We ran SevenNet-l3i5 (machine-learned potential) on Nb₅W₄Co (space group P4/mmm) (remark: not the ground state) and found that its Voigt–Reuss–Hill shear modulus is 47.19 GPa, its E_Hill is 132.5 GPa, its C11 is 283.7 GPa, its C12 is 203.8 GPa, its C13 is 200.7 GPa and its C33 is 285.4 GPa.
We ran MACE-MPA-0 (machine-learned potential) on UAs (space group P6₃/mmc) (initialized in the wurtzite phase) and found that its Voigt–Reuss–Hill shear modulus is 11.93 GPa, its E_Hill is 33.83 GPa, its energy relative to the Pm3̄m phase is 297.9 meV atom⁻¹ and its Poisson's ratio (Voigt–Reuss–Hill average) is 0.417.